Simulation summary

Within HSE06 on r2SCAN geometries, an O atom (bonded to 2 In, 1 Ga and 1 Zn; 2.94 Å from the defect) at an O vacancy holding one H (charge -1; as H on metal; the missing O was bonded to 2 In, 1 Ga and 1 Zn; nearest metals In at 2.1 Å, Ga at 2.1 Å, Zn at 2.2 Å, In at 2.3 Å and Zn at 3.3 Å) in am-InGaZnO4 (remark: such values missed their lab check; a learned potential made the glass; it may ionize in a larger cell; metals trap two of the electrons, and in HSE06 such forms are almost never as stable as charge +1) is found to have a quadrupole coupling C_Q of ¹⁷O of 2.25 MHz.